[DFT-LDA] CuO, (101) film, about 8 Å thick: work function φ = 5.85 eV
[DFT (PBE)] BeNi3Al2, (010)-oriented slab, about 12 Å thick ({110} on the underlying cubic axes), with In for the outermost Al: work function φ = 3.90 eV
[optB88-vdW] trigonal TaNbC (11-20) surface (P3m1), 7.8 Å film: work function φ = 3.85 eV
[DFT (PBE)] alpha-moly disilicide (001) surface, 11.7 Å film: work function φ = 4.45 eV; vs experimental value: MoSi2 (I4/mmm): work function 4.73 eV
[DFT (PBEsol)] trigonal Zr3CN2 (10-10) surface (P-3m1), 8.5 Å film: work function φ = 3.62 eV
[DFT (PBE)] W2B (I4/mcm), (101) surface, 5.4 Å film: work function φ = 4.28 eV
[r2SCAN meta-GGA] Hf2ZrCN2 (I4mm), (110) surface, 4.5 Å film: work function φ = 2.51 eV
[DFT (PBE)] rock-salt ScN (Fm-3m), (110) surface, 11.2 Å film: work function φ = 3.18 eV